Relaxed structures from a DFT study of Rh on Pd's site at the 1/2⟨110⟩ edge dislocation in Pd (Fm-3m)

They can include metastable forms and reference structures, such as a clean host or a free molecule. Learned potentials proposed many of the starting structures, and made any amorphous part.

The defect in the perfect supercell (Pd287Rh), relaxed in PBEsol with the first 48 atoms held:
288
Lattice="21.9351 0 0 10.9675 20.1486 0 0 0 9.4982" pbc="T T T"
Pd 5.484 6.716 0
Pd 8.226 6.716 0
Pd 10.968 6.716 0
Pd 13.709 6.716 0
Pd 9.597 2.239 0.792
Pd 17.822 8.955 0.792
Pd 20.564 8.955 0.792
Pd 23.306 8.955 0.792
Pd 20.564 15.671 0.792
Pd 8.226 4.478 1.583
Pd 10.968 4.478 1.583
Pd 19.193 11.194 1.583
Pd 21.935 11.194 1.583
Pd 9.597 0 2.375
Pd 6.855 6.716 2.375
Pd 9.597 6.716 2.375
Pd 12.339 6.716 2.375
Pd 20.564 13.432 2.375
Pd 16.451 8.955 3.166
Pd 19.193 8.955 3.166
Pd 21.935 8.955 3.166
Pd 24.677 8.955 3.166
Pd 9.597 4.478 3.958
Pd 20.564 11.194 3.958
Pd 5.484 6.716 4.749
Pd 8.226 6.716 4.749
Pd 10.968 6.716 4.749
Pd 13.709 6.716 4.749
Pd 9.597 2.239 5.541
Pd 17.822 8.955 5.541
Pd 20.564 8.955 5.541
Pd 23.306 8.955 5.541
Pd 20.564 15.671 5.541
Pd 8.226 4.478 6.332
Pd 10.968 4.478 6.332
Pd 19.193 11.194 6.332
Pd 21.935 11.194 6.332
Pd 9.597 0 7.124
Pd 6.855 6.716 7.124
Pd 9.597 6.716 7.124
Pd 12.339 6.716 7.124
Pd 20.564 13.432 7.124
Pd 16.451 8.955 7.915
Pd 19.193 8.955 7.915
Pd 21.935 8.955 7.915
Pd 24.677 8.955 7.915
Pd 9.597 4.478 8.707
Pd 20.564 11.194 8.707
Pd 2.74 -0.001 0.002
Pd 5.482 -0.001 0
Pd 8.226 0 0
Pd 10.968 0 0.001
Pd 13.712 -0.001 0.001
Pd 16.452 6.716 0.001
Pd 19.193 6.715 0.001
Pd 21.935 6.715 0.001
Pd 24.677 6.716 0
Pd 8.226 13.435 0.002
Pd 10.967 13.435 0.001
Pd 13.71 13.433 0.002
Pd 16.451 13.433 0.001
Pd 19.193 13.433 0.001
Pd 21.935 13.433 0.001
Pd 24.677 13.433 0.002
Pd 27.419 13.433 0.003
Pd 10.96 20.133 0
Pd 27.423 20.147 0.002
Pd 30.17 20.134 0
Pd 1.367 2.231 0.792
Pd 4.111 2.238 0.792
Pd 6.854 2.238 0.792
Pd 12.34 2.238 0.792
Pd 15.083 2.237 0.792
Pd 17.827 2.231 0.792
Pd 20.564 2.234 0.795
Pd 6.855 8.956 0.792
Pd 9.597 8.956 0.792
Pd 12.338 8.956 0.791
Pd 15.08 8.955 0.791
Pd 26.048 8.955 0.791
Pd 9.598 15.684 0.785
Pd 12.341 15.669 0.795
Pd 15.08 15.671 0.794
Pd 17.822 15.672 0.793
Pd 23.307 15.672 0.793
Pd 26.049 15.671 0.795
Pd 28.789 15.669 0.797
Pd 2.741 4.476 1.584
Pd 5.483 4.477 1.583
Pd 13.711 4.477 1.583
Pd 16.453 4.476 1.584
Pd 19.194 4.474 1.585
Pd 21.935 4.474 1.585
Pd 8.226 11.195 1.584
Pd 10.967 11.196 1.584
Pd 13.709 11.194 1.584
Pd 16.451 11.194 1.584
Pd 24.677 11.194 1.584
Pd 27.419 11.193 1.584
Pd 10.96 17.909 1.575
Pd 13.706 17.909 1.585
Pd 16.449 17.91 1.583
Pd 19.193 17.91 1.584
Pd 21.936 17.91 1.584
Pd 24.68 17.91 1.584
Pd 27.423 17.908 1.586
Pd 30.171 17.909 1.575
Pd 4.111 0 2.375
Pd 6.854 0 2.375
Pd 12.34 0 2.375
Pd 15.083 -0.001 2.376
Pd 20.565 0 2.383
Pd 4.113 6.716 2.374
Pd 15.081 6.716 2.375
Pd 17.823 6.715 2.375
Pd 20.564 6.715 2.375
Pd 23.306 6.716 2.375
Pd 9.597 13.438 2.372
Pd 12.339 13.432 2.376
Pd 15.08 13.433 2.377
Pd 17.822 13.433 2.376
Pd 23.306 13.433 2.376
Pd 26.048 13.433 2.377
Pd 28.789 13.432 2.377
Pd 12.336 20.146 2.378
Pd 28.793 20.145 2.378
Pd 2.74 2.238 3.166
Pd 5.483 2.238 3.166
Pd 8.226 2.239 3.166
Pd 10.968 2.239 3.166
Pd 13.711 2.238 3.166
Pd 16.454 2.237 3.166
Pd 19.194 2.237 3.172
Pd 21.935 2.238 3.172
Pd 5.484 8.955 3.166
Pd 8.226 8.955 3.166
Pd 10.968 8.955 3.166
Pd 13.709 8.955 3.166
Pd 10.967 15.672 3.166
Pd 13.708 15.672 3.169
Pd 16.45 15.672 3.168
Pd 19.193 15.672 3.167
Pd 21.936 15.672 3.167
Pd 24.679 15.672 3.169
Pd 27.421 15.671 3.17
Pd 30.162 15.671 3.167
Pd 4.112 4.477 3.958
Pd 6.854 4.477 3.957
Pd 12.339 4.477 3.957
Pd 15.081 4.477 3.958
Pd 17.823 4.477 3.959
Pd 20.564 4.476 3.96
Pd 23.306 4.477 3.959
Pd 6.855 11.193 3.958
Pd 9.597 11.194 3.958
Pd 12.338 11.194 3.958
Pd 15.079 11.194 3.959
Pd 17.822 11.194 3.958
Pd 23.306 11.194 3.958
Pd 26.049 11.194 3.959
Pd 12.331 17.91 3.961
Pd 15.076 17.91 3.959
Pd 17.82 17.91 3.959
Pd 20.564 17.91 3.958
Pd 23.308 17.91 3.959
Pd 26.052 17.91 3.96
Pd 28.798 17.909 3.962
Pd 31.532 17.909 3.962
Pd 5.483 0 4.75
Pd 8.226 0 4.749
Pd 10.968 0 4.749
Pd 13.711 -0.001 4.75
Pd 16.451 6.716 4.75
Pd 24.677 6.716 4.75
Pd 8.226 13.433 4.749
Pd 10.967 13.433 4.749
Pd 19.192 13.433 4.75
Pd 21.936 13.433 4.75
Pd 0 -0.001 4.756
Pd 2.741 0 4.75
Pd 16.453 -0.001 4.751
Pd 19.194 -0.002 4.757
Pd 19.193 6.716 4.75
Pd 21.935 6.716 4.75
Pd 13.707 13.434 4.752
Pd 16.45 13.434 4.751
Pd 24.678 13.433 4.751
Pd 27.421 13.433 4.753
Pd 1.372 2.239 5.543
Pd 4.113 2.239 5.541
Pd 6.855 2.239 5.541
Pd 12.339 2.238 5.541
Pd 15.081 2.238 5.541
Pd 17.822 2.238 5.543
Pd 20.564 2.232 5.549
Pd 6.855 8.955 5.541
Pd 9.597 8.956 5.541
Pd 12.338 8.956 5.541
Pd 15.08 8.955 5.541
Pd 26.048 8.955 5.541
Pd 9.596 15.669 5.54
Pd 12.335 15.674 5.543
Pd 15.078 15.672 5.543
Pd 17.821 15.672 5.542
Pd 23.307 15.672 5.543
Pd 26.05 15.672 5.544
Pd 28.793 15.673 5.544
Pd 2.742 4.478 6.333
Pd 5.484 4.477 6.332
Pd 13.71 4.477 6.332
Pd 16.452 4.477 6.333
Pd 19.194 4.475 6.334
Pd 21.935 4.475 6.334
Pd 8.226 11.196 6.333
Pd 10.968 11.196 6.333
Pd 13.709 11.195 6.333
Pd 16.451 11.194 6.333
Pd 24.678 11.194 6.333
Pd 27.42 11.194 6.333
Pd 10.959 17.91 6.349
Pd 13.706 17.911 6.335
Pd 16.449 17.911 6.334
Pd 19.193 17.91 6.333
Pd 21.936 17.91 6.333
Pd 24.68 17.91 6.335
Pd 27.422 17.91 6.337
Pd 30.168 17.909 6.349
Pd 1.373 0.001 7.125
Pd 4.113 0.001 7.125
Pd 6.855 0 7.124
Pd 12.339 0 7.124
Pd 15.081 0 7.125
Pd 17.82 0.001 7.126
Pd 4.113 6.716 7.124
Pd 15.081 6.716 7.124
Pd 17.823 6.715 7.125
Pd 20.564 6.715 7.125
Pd 23.305 6.715 7.125
Pd 9.597 13.436 7.125
Pd 12.334 13.44 7.127
Pd 15.078 13.434 7.126
Pd 17.821 13.433 7.125
Pd 23.307 13.433 7.125
Pd 26.05 13.434 7.126
Pd 28.794 13.439 7.128
Pd 31.532 20.134 7.138
Pd 2.742 2.239 7.917
Pd 5.484 2.239 7.916
Pd 8.226 2.239 7.915
Pd 10.968 2.239 7.915
Pd 13.71 2.238 7.916
Pd 16.451 2.238 7.917
Pd 19.194 2.234 7.919
Pd 21.935 2.234 7.919
Pd 5.484 8.955 7.915
Pd 8.226 8.956 7.915
Pd 10.968 8.956 7.915
Pd 13.709 8.956 7.915
Pd 10.959 15.685 7.922
Pd 13.706 15.673 7.918
Pd 16.449 15.673 7.917
Pd 19.193 15.671 7.916
Pd 21.936 15.672 7.916
Pd 24.679 15.672 7.918
Pd 27.422 15.673 7.919
Pd 30.169 15.684 7.923
Pd 4.113 4.477 8.707
Pd 6.855 4.477 8.707
Pd 12.339 4.477 8.707
Pd 15.081 4.477 8.707
Pd 17.823 4.474 8.709
Pd 20.564 4.474 8.709
Pd 23.306 4.475 8.709
Pd 6.855 11.196 8.707
Pd 9.597 11.196 8.707
Pd 12.338 11.196 8.707
Pd 15.08 11.194 8.707
Pd 17.822 11.194 8.707
Pd 23.306 11.194 8.707
Pd 26.048 11.194 8.707
Pd 12.322 17.91 8.71
Pd 15.073 17.91 8.709
Pd 17.822 17.91 8.707
Pd 20.564 17.91 8.707
Pd 23.307 17.91 8.708
Pd 26.056 17.91 8.709
Pd 28.807 17.909 8.711
Rh 31.532 17.909 8.711
